DFT results

crystal & symmetry & functional & net spin moment [μB per atom] \\
\hline
FeAgZn & P4/nmm & DFT (r2SCAN) & 0.00 \\
CsOsH$_{2}$Br$_{8}$ & P$\bar{1}$ & r2SCAN+rVV10 & 0.00 \\
Cs$_{3}$Ag$_{2}$ZnF$_{9}$ & P4/mmm & DFT (r2SCAN) & 0.00 \\
KFeCr2O8 & C2/m & r2SCAN+U & 0.00 \\
Ca$_{3}$LaGe$_{2}$ & Pmc2$_{1}$ & DFT (r2SCAN) & 0.16 \\
Ca3Y9Al18CrSiO48 & P1 & r2SCAN+U & 0.01 \\
SrLa$_{3}$Rh$_{4}$O$_{12}$ & Pm & DFT (r2SCAN) & 0.05 \\
Ti3Te & I-4 & DFT (r2SCAN) & 0.04 \\